DFT results

* the first intermediate in the aqueous cleavage of the Ge-Ge bond of Ge(OH)2F-GeH3 (a cluster model of germanium) by HF2⁻, 3 further explicit waters, etchant at 1 mol/L, associative path; at this point: adduct: ωB97M-V/SMD//B3LYP-D4 Ge-Ge Wiberg bond order (bond to the leaving group) 0.90, intrinsic atomic orbital charge on the central Ge 1.40 e, intrinsic atomic orbital charge on the leaving Ge 0.23 e
* first intermediate in the aqueous oxidation of the Ge-Ge bond of Ge(OH)3-GeH3 (a cluster model of germanium) by peracetic acid with HF, 3 further explicit waters, etchant at 1 mol/L, its parts already together, multistep oxidation; at this point: adduct: ωB97M-V/SMD//B3LYP-D4 Ge-Ge Wiberg bond order (bond to the leaving group) 0.91, intrinsic atomic orbital charge on the central Ge 1.36 e, intrinsic atomic orbital charge on the leaving Ge 0.28 e, Ge-F Wiberg bond order (new bond) 0.47
* the first intermediate in the aqueous cleavage of the Ge-Ge bond of Ge(GeH3)(OH)2-GeH3 (a cluster model of germanium) by HF, 6 further explicit waters, etchant at 1 mol/L, associative path; at this point: adduct: ωB97M-V/SMD//B3LYP-D4 Ge-Ge Wiberg bond order (bond to the leaving group) 0.93, intrinsic atomic orbital charge on the central Ge 0.94 e, intrinsic atomic orbital charge on the leaving Ge 0.26 e, Ge-F Wiberg bond order (new bond) 0.28
* the first transition state in the aqueous cleavage of the Ge-Ge bond of Ge(GeH3)(OH)2-GeH3 (a cluster model of germanium) by HF2⁻, 2 further explicit waters, etchant at 1 mol/L, direct path with no adduct; at this point: Ge-F forms and Ge-Ge breaks: ωB97M-V/SMD//B3LYP-D4 Ge-Ge Wiberg bond order (bond to the leaving group) 0.10, intrinsic atomic orbital charge on the central Ge 1.34 e, intrinsic atomic orbital charge on the leaving Ge -0.40 e, Ge-F Wiberg bond order (forming bond) 0.55